Compound & Symmetry & System & Functional & Remark & Electronic density of states near the Fermi level (within about 0.2 eV) [states/eV per atom] \\
\hline
V5Mo2 & - & (100) film, about 9 Å thick ({332} on the underlying cubic axes), with Nb for the outermost V & r2SCAN meta-GGA & - & 0.909 \\
Ta2Al3 & Fdd2 & (100) surface, 4.6 Å film & DFT (PBEsol) & - & 0.681 \\
Ti3AgTe6 & R-3 & (11-20) surface, 13.1 Å film & HSE06 hybrid DFT & - & 0.326 \\
orthorhombic Y6Rh5Pd & Cmmm & (010) surface, 7.2-Å-thick slab & vdW-DF3-opt2 & doubtful & 0.571 \\
rhombohedral Ag4Cu3Al & R3m & (11-20) surface, 4.2-Å-thick slab & HSE06 hybrid DFT & - & 0.357 \\
fcc palladium & - & (311) surface, 5.8-Å-thick slab & r2SCAN meta-GGA & - & 2.015 \\
tetragonal SrScP & P4/nmm & (100) surface, 10.4-Å-thick slab & r2SCAN meta-GGA & - & 0.764 \\
monoclinic Sn5Te6 & C2/m & (110) surface, 12.4-Å-thick slab & DFT (PBEsol) & - & 0.497 \\
Sr3Zn2Sn4 & C2/m & (110) surface, 8.7 Å film & HISS & - & 0.364 \\
orthorhombic Ta4Ga2C & Pbam & (100) surface, 10.8-Å-thick slab & r2SCAN meta-GGA & - & 0.655 \\
tetragonal SnZn2Sb2 & I4cm & (100) surface, 16.6-Å-thick slab & HISS & - & 0.173 \\
rhombohedral Ni3Au2In2 & R-3m & (0001) surface, 13.3-Å-thick slab & r2SCAN meta-GGA & - & 0.522 \\
tetragonal Pt5Ag4 & I4/mmm & (100) surface, 8.5-Å-thick slab & HISS & - & 0.421 \\
TaWS3Se & Pm & sheet, 1 layer & HSE12+SOC & - & 0.228 \\
monoclinic Ba2Cu2BiS5 & C2/m & (010) surface, 4.0-Å-thick slab & DFT (PBEsol) & - & 0.508 \\
tetragonal Nb2MnPd & P4/mmm & (110) surface, 8.1-Å-thick slab & DFT (PBEsol) & - & 0.858 \\
rhombohedral Y3C2 & R-3m & (11-20) surface, 9.0-Å-thick slab & vdW-DF3-opt2 & - & 0.445 \\
orthorhombic Mg4La2PtAg & Amm2 & (010) surface, 4.4-Å-thick slab & DFT (PBEsol) & - & 0.794 \\
KRuO3 & R-3m & (10-11) surface, 8.9 Å film & r2SCAN meta-GGA & - & 0.564 \\
hexagonal BaCaNi4Ge2 & P-6m2 & (11-20) surface, 6.1-Å-thick slab & HSE12s & doubtful & 0.495 \\
Zr2PtGe & - & thin film exposing the (010) face, about 8 Å thick, orientation given in the ordered crystal's axes, with gold in place of the outermost platinum & HISS & - & 0.587 \\
orthorhombic Ca2Ni & Pnma & (010) surface, 9.9-Å-thick slab & r2SCAN meta-GGA & - & 0.844 \\
cubic BaBi3 & Pm-3m & (311) surface, 4.6-Å-thick slab & HSE12s & - & 0.469 \\
Cu2SbTe3 & Cc & (010) surface, 7.3 Å film & DFT (PBEsol) & - & 0.651 \\